With HSE06, we obtain for orthorhombic ScSiNO₂ (Imma, orthorhombic) a volume of 8.8 Å³ per atom.
With PBEsol, we obtain for monoclinic magnesium vanadium sulfide (MgVS₂) (C2/m, monoclinic) a density of 3.609 g/cm³, a mean distance to the nearest neighbour of 2.493 Å, a lattice constant a of 5.998 Å, a lattice constant b of 3.612 Å, a lattice constant c of 6.281 Å and a β of the conventional cell of 109.5 °.
Calculations on triclinic CaGa₂SSe₃ (P1, triclinic) with TASK yield a hole mass (harmonic mean over directions) of 1.239 m_e.
With MACE-MPA-0 (machine-learned potential), we obtain for monoclinic magnesium zinc cadmium oxide (Mg₂ZnCdO₄) (C2/m, monoclinic) a volume of 10.8 Å³ per atom.
With optPBE-vdW, we obtain for monoclinic Pb₃S₂Te (C2/m, monoclinic) (ordered, space group C2/m) a formation energy of -0.58 eV per atom.
Calculations on monoclinic Zn₆SSeTe₄ (Cm, monoclinic) with HSE06 yield a volume of 27.5 Å³ per atom.
Calculations on cubic intermetallic CoPtPdCu (F-43m, cubic) with r2SCAN yield a largest spin moment on one atom of 2.310 μB.
Calculations on tetragonal intermetallic Pt₅Cu₃ (P4/mmm, tetragonal) with GAM yield a density of states within about 0.2 eV of the Fermi level of 1.193 states/eV per atom.
With PBEsol, we obtain for tetragonal intermetallic CrCu₃ (I4/mmm, tetragonal) a volume of 12.0 Å³ per atom.
Calculations on Sb4Te2S (R-3m) with vdW-DF3-opt2 yield a formation energy of -0.15 eV per atom.
Calculations on hexagonal intermetallic UCuGa (P6₃/mmc, hexagonal) with r2SCAN yield a density of states within about 0.2 eV of the Fermi level of 0.925 states/eV per atom, a spin polarisation near the Fermi level of 51.19 % and a largest spin moment on one atom of 2.362 μB.
With PBEsol, we obtain for Cu3AsTe4 (Pmn21) (-1.5% biaxial strain in the (001) plane) a volume of 25.4 Å³ per atom.
Calculations on tetragonal indium copper iron telluride (InCuFe₂Te₄) (I-42m, tetragonal) with MACE-MPA-0 (machine-learned potential) (remark: without LO-TO splitting) yield a highest zone-center phonon of 196 cm⁻¹.
Calculations on rhombohedral NaScSSe (R3m, rhombohedral) with TASK yield an electron effective mass of 0.73 electron masses.
With TPSS, we obtain for hexagonal tantalum nickel germanide (TaNiGe) (P-62m, hexagonal) (remark: doubtful: it includes the strain energy of another functional's geometry) an energy relative to the Pnma structure of 80.57 meV/atom.
Calculations on Li2CdSiS2Se2 (C2) with PBEsol yield an electron effective mass of 0.22 electron masses.
With PBEsol, we obtain for TiNiCo6 (I4/mmm) a magnetic moment of 1.01 μB per atom.
Calculations on rhombohedral intermetallic Sc₂Au₂Cd₃ (R-3m, rhombohedral) (-1.2% isotropic strain within the (0001) plane) with PBEsol yield a volume of 19.7 Å³ per atom.
Calculations on Lu4CuIn3 (P4/mmm) with PBEsol yield a volume of 22.6 Å³ per atom.
Calculations on monoclinic CuGeF₄ (C2/c, monoclinic) with PET-OMat-S (machine-learned potential) yield a volume of 13.8 Å³ per atom.
With r2SCAN, we obtain for monoclinic titanium vanadium tantalum carbide (TiV₂TaC₄) (P2/m, monoclinic) a density of states within about 0.2 eV of the Fermi level of 0.440 states/eV per atom.
With MVS, we obtain for Ta2MoSe4Te2 (P3m1) (+3% biaxial strain in the (0001) plane) a density of states within about 0.2 eV of the Fermi level of 0.679 states/eV per atom.
Calculations on C6H5FN2 (P-1) with r²SCAN+D4 yield a volume of 10.1 Å³ per atom.
With PBEsol, we obtain for cubic yttrium ruthenium oxide (Y₂Ru₂O₇) (Fd-3m, cubic) (-3% isotropic strain within the (001) plane) a magnetic moment of 0.06 μB per atom.